We ran r2SCAN+rVV10 on the band of the C-H stretch of CH3 bonded to N (the 3rd highest in wavenumber of 3 such; one mode per cell) at the reacting site after the step Ti(NMe2)4 → Ti(NMe2)3* + NMe2* on Ru(0001)-(2×2)-O (hcp hollow, 1/4 ML) (1.0 nm² cell) (remark: not checked against measurements; the product may have lower forms) and found that its IR intensity per cell from the dynamic dipole normal to the surface is 40 km/mol.
We ran DD-r2SCAN on the Si_Hf-C_O complex in monoclinic HfO₂ (#14) (on the O site with 4 Hf neighbours at a mean 2.20 Å, net spin 0 μB at charge 0 and 1 μB at charge -1) (remark: it has rearranged away from the named sites; one charge is never the lowest (negative U); a lower electronic state was found; the host also self-traps holes; such values missed their lab check) and found that its vertical photoluminescence energy for hole capture at charge -1 is 1.56 eV and its vertical photoionisation energy for hole release from charge state 0 is 6.49 eV.
We ran r2SCAN molecular dynamics on the recoil ejection of F from the surface of H-passivated Si(111) (initially one H per top-layer Si) with HF added at a coverage of 2.6 nm⁻² (kick along the outward normal to the F atom, which has 1 F-Si bond to the surface and is outermost, 1.15 nm² cell at 0 K, one trajectory after a recoil of 4.881 eV, the departing fragment being the kicked atoms with any ligands that hung on them, less any that have broken away) and found that its sum of the atomic-sphere magnetic moments of the departing fragment at 7.88 fs is 0.00 Bohr magnetons, its sum of the atomic-sphere magnetic moments of the departing fragment at 16.75 fs is 0.00 Bohr magnetons, its sum of the atomic-sphere magnetic moments of the departing fragment at 33.25 fs is 0.00 Bohr magnetons, its sum of the atomic-sphere magnetic moments of the departing fragment at 55.75 fs is 0.04 Bohr magnetons and its sum of the atomic-sphere magnetic moments of the departing fragment at 142.75 fs is 0.06 Bohr magnetons.
When Al(acac)(CH₃)₂ → Al(CH₃)₂ + acac, all adsorbed on Rh(100) (acac: acetylacetonate) is calculated with optB88-vdW//rev-vdW-DF2 (remark: this method puts whole depositions too far uphill), the reaction energy with each species adsorbed separately is 0.85 eV.
We ran r2SCAN+rVV10 on the etch step XeF2(g) → F (on 1 Zn) + XeF (on 1 S) (XeF2 breaking its Xe-F bond) on clean zincblende ZnS(110) (1.22 nm² cell) and found that its transition-state Bader charge of the reacting Zn atom is 1.08 e, its transition-state Bader charge of the reacting Xe atom is 0.95 e and its transition-state Bader charge of the reacting F atom is -0.71 e.
We ran r2SCAN on r2SCAN+rVV10 geometries on the adsorbed product of the step SiMe3(NMe2) → SiMe3* + NMe2* on bare α-quartz SiO₂(0001) surface closed by Si–O–Si bridges (coverage 0.70 per nm²) (remark: the product may have lower forms) and found that its vacuum level with the adsorbate relative to that of the adsorbate-free surface is -0.57 eV.
When the Y_Zr-F_O complex in monoclinic ZrO₂ (#14) (charge -1, spin 1/2, on the O site with 3 Zr at a mean 2.09 Å, about C1 symmetry, nucleus: Zr with 7 O at 2.05 to 2.29 Å, 5.71 Å from the atom with the most spin) is calculated with r2SCAN on HSE06 geometries (remark: hardly checked against measurements for such a metal; the orbital term is left out, and may be large; the isotropic part lacks core polarization; in a test radical the isotropic part was over 25% off the all-electron value), the b(⁹¹Zr) (axial hf coupling, A∥ = a + 2b) is 0.51 MHz.
We ran DD-PBE0 on HSE06 geometries on the Mn_Ga-B_Ga complex in GaN (gallium nitride) (charge 0, spin 2, about C1 symmetry, nucleus: Ga with 4 N at 1.93 to 1.99 Å, 3.12 Å from the atom with the most spin) and found that its ⁶⁹Ga nuclear quadrupole coupling eQV_zz/h is -7.14 MHz and its net spin within the atom's Voronoi cell is 0.010 electrons.
When an O atom (bonded to 3 Ga; 2.90 Å from the defect) at interstitial H (charge -1; as a hydroxyl; nearest metals Zn at 2.3 Å, Ga at 2.3 Å, Ga at 2.4 Å, Ga at 2.7 Å and Ga at 3.0 Å) in amorphous oxide of Ga and Zn in the atomic ratio 5:1 is calculated with LAK on r2SCAN geometries (remark: such values missed their lab check; a learned potential made the glass; metals trap two of the electrons; includes a lasting rearrangement of the glass), the C_Q(¹⁷O) is 5.65 MHz.
When the dissociation of adsorbed Ni(CH₂CHCH₂)₂ into adsorbed Ni(CH₂CHCH₂)(CH₂CHCH) and H on Al/Ni-terminated NiAl(110) with 12.8 preadsorbed Al atoms per nm² (0.94 nm² cell) is calculated with RPBE//rev-vdW-DF2 (remark: the surface itself rearranges; it binds differently on the clean surface), the ΔETS relative to the clean surface (gas-phase reference for both) is -1.16 eV.
When Ga on Al's site next to N on O's site in alpha-Al2O3 (R-3c) (charge 0, spin 1/2, about C1 symmetry, nucleus: Al with 5 O at 1.84 to 2.02 Å and 1 N at 2.01 Å, 2.01 Å from the atom with the most spin) is calculated with PBEsol on HSE06 geometries, the quadrupole coupling constant CQ(²⁷Al) is -3.85 MHz and the net spin within the atom's Voronoi cell is 0.012 electrons.
We ran PBEsol on r2SCAN geometries on the Mg_Si defect in orthorhombic TiSi (titanium silicide) (#62) (remark: not checked against measurements) and found that its heat of solution of magnesium (references: bulk Mg and bulk Si) is 2.84 eV.